Compound; Space group; Case; Theory; Result
CoSi2; Fm-3m; bound B–vacancy pair, with the vacancy on the Si site,, B next to 4 Co and 3 Si; r2SCAN; "energy quantum of the softest of the three localised boron vibrations with the host held fixed 42 meV; intermediate ħω of the three localized B modes in a rigid host lattice 42 meV; highest vibrational mode energy ħω of B (host atoms fixed) 75 meV"
Ni; Fm-3m; B trapped at a vacancy, ferromagnetic, B next to 8 Ni; RPBE; "energy quantum of the softest of the three localised boron vibrations with the host held fixed 26 meV; intermediate ħω of the three localized B modes in a rigid host lattice 31 meV; highest vibrational mode energy ħω of B (host atoms fixed) 31 meV"
TiSi2; Cmcm; B migration by the interstitial mechanism, on the way B takes a site of Si and pushes that atom out, at the highest saddle for diffusion within the (010) plane, B next to 3 Si and 3 Ti, host Si displaced off the lattice sites; r2SCAN; "energy ħω of the lower of the two B modes transverse to the diffusion path (frozen lattice) 67 meV; higher vibrational energy ħω of B perpendicular to the migration path (host atoms fixed) 105 meV"
N3Nb4; I4/mmm; bound B–vacancy pair, with the vacancy on the N site,, the lowest of the inequivalent N sites, B next to 6 Nb; r2SCAN; "energy quantum of the softest of the three localised boron vibrations with the host held fixed 81 meV; intermediate ħω of the three localized B modes in a rigid host lattice 81 meV; highest vibrational mode energy ħω of B (host atoms fixed) 91 meV"